Computed values

optB88-vdW gives monoclinic TaPtS4 (P2/m, no. 10) a density of states within about 0.2 eV of the Fermi level of 0.581 states/eV per atom.
DFT-PBE gives rhombohedral CuCrAsI (R3m, no. 160) a density of states within about 0.2 eV of the Fermi level of 0.192 states/eV per atom, a mean Fermi velocity of 2.060 10⁵ m/s, a spin polarisation near the Fermi level of 99.84 % and a largest spin moment on one atom of 3.120 μB.
SCAN gives orthorhombic MoTiS4 (Cmmm, no. 65) a density of states within about 0.2 eV of the Fermi level of 0.707 states/eV per atom.
DFT-r2SCAN gives orthorhombic TiPdSi2 (Pmc21, no. 26) a density of states within about 0.2 eV of the Fermi level of 0.386 states/eV per atom.
DFT-PBEsol predicts that D022 VPd3 (I4/mmm) has a density of states within about 0.2 eV of the Fermi level of 0.833 states/eV per atom, a mean Fermi velocity of 2.906 10⁵ m/s, a spin polarisation near the Fermi level of 20.10 % and a largest spin moment on one atom of 0.321 μB.
r2SCAN+rVV10 gives LuRe2SiC (Cmcm) a density of states within about 0.2 eV of the Fermi level of 0.414 states/eV per atom.
DFT-PBE predicts that MgGePBi (R3m) (-0.8% uniaxial strain along [1-100]) (remark: doubtful) has a density of states within about 0.2 eV of the Fermi level of 0.359 states/eV per atom.
LAK gives orthorhombic PbB2CGe (Ima2, no. 46) (pressure: 9 GPa) a density of states within about 0.2 eV of the Fermi level of 0.122 states/eV per atom.
DFT-PBE gives hexagonal Nb4P2O (P-6m2, no. 187) (at the lattice parameters of V4P2O) a density of states within about 0.2 eV of the Fermi level of 0.652 states/eV per atom.
DFT-PBE predicts that orthorhombic Fe2CoPt2Ru3 (Pmm2, no. 25) (at the lattice parameters of Fe2CoPt2Ni3) has a density of states within about 0.2 eV of the Fermi level of 1.188 states/eV per atom, a spin polarisation near the Fermi level of 3.43 % and a largest spin moment on one atom of 2.486 μB.
DFT (LDA) gives 1T-PtSe2 (P-3m1, no. 164) a density of states within about 0.2 eV of the Fermi level of 0.251 states/eV per atom, a mean Fermi velocity of 4.718 10⁵ m/s, a shear modulus (Hill average) of 40.15 GPa, a Young's modulus (Hill average) of 102.9 GPa, an elastic constant C11 of 190.7 GPa and an elastic constant C12 of 72.22 GPa.
DFT-PBE gives trigonal HgBiS2 (P3m1, no. 156) a density of states within about 0.2 eV of the Fermi level of 0.424 states/eV per atom and a mean Fermi velocity of 4.282 10⁵ m/s.
DFT-PBE gives orthorhombic Ta2Se5 (Cmmm, no. 65) a density of states within about 0.2 eV of the Fermi level of 0.605 states/eV per atom.
LAK predicts that tetragonal TaNbCN (P4/mmm, no. 123) has a density of states within about 0.2 eV of the Fermi level of 0.382 states/eV per atom and a mean Fermi velocity of 8.769 10⁵ m/s.
DFT-r2SCAN gives RhPt (R-3m) (-1.6% biaxial strain in the (0001) plane) a density of states within about 0.2 eV of the Fermi level of 1.623 states/eV per atom, a mean Fermi velocity of 4.424 10⁵ m/s and a mean in-plane stress, positive in tension of -7.728 GPa.
DFT (LDA) predicts that TiMo (Cmme) has a density of states within about 0.2 eV of the Fermi level of 1.371 states/eV per atom.
DFT-PBEsol gives orthorhombic ScGaTe2H2 (Pmm2, no. 25) a density of states within about 0.2 eV of the Fermi level of 0.208 states/eV per atom.
WC predicts that C54-TiSi2 (+3.6% isotropic strain within the (001) plane) has a density of states within about 0.2 eV of the Fermi level of 0.358 states/eV per atom.
DFT (LDA) predicts that rhombohedral Mo3Zr2N5 (R-3m, no. 166) has a density of states within about 0.2 eV of the Fermi level of 0.512 states/eV per atom.
DFT-r2SCAN predicts that hexagonal MoN (P63/mmc, no. 194) (uniaxially strained by +2.4% along [0001], zero transverse strain) (remark: doubtful: the average over energy may be far from the value at the Fermi level itself, and can even change the other way) has a density of states within about 0.2 eV of the Fermi level of 0.376 states/eV per atom.
SCAN predicts that hexagonal TaWSe2Te2 (P-6m2, no. 187) has a density of states within about 0.2 eV of the Fermi level of 0.538 states/eV per atom.
DFT-PBE predicts that Cu3Ti-type Cu3Sn (uniaxial strain ∥ [001]: -3%) has a density of states within about 0.2 eV of the Fermi level of 0.255 states/eV per atom.
DFT-PBEsol gives tetragonal VMnP (P4/nmm, no. 129) a density of states within about 0.2 eV of the Fermi level of 0.791 states/eV per atom, a spin polarisation near the Fermi level of -27.59 % and a largest spin moment on one atom of 1.464 μB.
AM05 predicts that hexagonal Pd3Pt3GeSi2 (P-6, no. 174) (at the lattice parameters of Pd3Ni3GeSi2) (remark: doubtful) has a density of states within about 0.2 eV of the Fermi level of 0.175 states/eV per atom.